First-principles data

We ran r²SCAN on hexagonal Mg$_6$PdPt (space group P-6m2) and found that its net magnetic moment is 0.00 μB/atom.
When cubic copper diphosphide (space group Pa-3) is calculated with r²SCAN, the net magnetic moment is 0.00 μB/atom.
We ran r²SCAN on monoclinic SrPbO$_2$ (space group C2/c) and found that its net magnetic moment is 0.00 μB/atom.
We ran r²SCAN on orthorhombic ScTcB$_2$ (space group Amm2) and found that its net magnetic moment is 0.00 μB/atom.
We ran GGA-PBE on Cr3PtN (space group Pm-3m) and found that its net magnetic moment is 0.22 μB/atom.
We ran r²SCAN+rVV10 on NbW2Te3 (space group P21/m) and found that its net magnetic moment is 0.00 μB/atom.
When triclinic Ti$_4$O$_2$N$_3$F$_3$ (space group P1) is calculated with r²SCAN+D4, the net magnetic moment is 0.00 μB/atom.
We ran r²SCAN+rVV10 on tetragonal Cs$_3$CdI$_4$Cl (space group I4/mcm) and found that its net magnetic moment is 0.00 μB/atom.
When tetragonal Tl$_4$HgBr$_6$ (space group P4/mnc) is calculated with r²SCAN+rVV10, the net magnetic moment is 0.00 μB/atom.
We ran r²SCAN on Be4PN2 (space group Fd-3m) (remark: the magnetic order is undecided) and found that its net magnetic moment is 0.05 μB/atom.
When TiAl2Si (space group I4/mmm) is calculated with r²SCAN, the net magnetic moment is 0.00 μB/atom.
We ran r²SCAN on michenerite (BiPdTe) and found that its net magnetic moment is 0.00 μB/atom.